We ran LDA on Cu$_4$Cd$_2$SiGeS$_8$ in Amm2 (keeping the Cu$_4$Zn$_2$SiGeS$_8$ lattice) and found that its calculated direct band gap is 1.097 eV.
We ran HSE06 on C$_4$H$_8$N$_2$S$_2$ in C2/c and found that its calculated direct band gap is 5.173 eV.